| compound | space group | case | theory | remark | relaxed W_sep (total for the two surfaces) [J m-2] |
|---|---|---|---|---|---|
| Cu | No. 225 | cleavage through a sheet of Si on Cu sites in the (100) plane, 3.92 Si atoms/nm² (1 per 4 primitive surface cells), charge-neutral supercell, cleaved between atomic layers 1.79 Å apart | RPBE on rescaled r2SCAN geometries | not checked against measurements | 2.40 |